DFT results

| formula | space group | functional | remark | formation energy [eV/atom] |
|---|---|---|---|---|
| BaSr2Hf3O9 | P4/mmm | r2SCAN | - | -3.6 |
| Ga₃Ru₂ | I4/mmm, tetragonal | r²SCAN+SOC | - | -0.3 |
| NbTe₃Se₈ | C2/m, monoclinic | r²SCAN+D3(BJ) | - | -0.2 |
| Pd₃IrSc₄ | P4/mmm, tetragonal | LDA | doubtful: it includes the strain energy of another functional's geometry | -1.0 |
| Ti₂PbSnO₆ | P4mm, tetragonal | PBEsol | - | -2.4 |
| SrAlSi | Cmcm | optB86b-vdW | - | -0.3 |
| YScPd2 | Fm-3m | LDA | - | -0.9 |
| Y2CuZnP2O2 | P-4m2 | HSE06 | - | -1.9 |
| MoVAl6 | P4/mmm | PBEsol | - | -0.3 |
| LaAuSi | Pmma | PBEsol | - | -0.8 |
| CdBeGeS₂O₂ | C2, monoclinic | MS0 | - | -1.3 |
| GaIn₅N₆ | P2/m, monoclinic | r2SCAN | - | 0.1 |